Calculated properties

orthorhombic CoFe₂ (Fmmm), biaxially strained by +1.5% in the (010) plane, cell otherwise fixed by DFT (LDA) → magnetic moment per atom 2.32 μB per atom
HfZrS4 (P-3m1), on the lattice of HfTiS4 by PBE+D3(BJ) → bulk modulus K 61 GPa
monoclinic SbGaSe₂Te (Cm) by PBE+D3 → average DOS within approximately ±0.2 eV of the Fermi level 0.177 states/eV per atom
cubic Co₄WTi (F-43m), under uniaxial strain of -1% in the [110] direction by EAM (force field) → total energy per atom referenced to zero strain 0.871 meV atom⁻¹, tension-positive uniaxial stress -2.170 GPa
hexagonal ordered Ba₀.₅Sr₀.₅Cd₅ (P6/mmm) by PET-OMAD-S (machine-learned potential) → volume per atom 24.7 Å³/atom
HfZr2TaO8 (C222) by DFT (LDA) (remark: doubtful) → average DOS within approximately ±0.4 eV of the Fermi level 0.296 states/eV per atom
Si2GeO6 (C222) by revPBE → formation energy -2.15 eV atom⁻¹
bismuth sulfide, nanosheet, isotropic in-plane strain of -1% by DFT (r2SCAN) → electron affinity χ 4.22 eV
α′-Ag3In (Pm-3m), +3% uniaxial strain along [001] by DFT (r2SCAN) (remark: doubtful: the k-mesh, or the interpolation on it, may be too coarse; without LO-TO splitting) → highest Γ-point phonon frequency 149 cm^-1
tetragonal InAuK₂I₆ (P4/mmm) by DFT (PBE) → formation energy -0.85 eV atom⁻¹
monoclinic AlGa₅Sb₆ (Cm), strained +3.6% in shear between [010] and [100] by PET-OMat-S+D3(BJ) (machine-learned potential) → total energy per atom referenced to zero strain 2.767 meV atom⁻¹, σ_shear 0.844 GPa
tetragonal molybdenum iron boride (P4/mbm), under uniaxial strain of +2% in the [100] direction by DFT (PBEsol) → magnetic moment per atom 0.35 μB per atom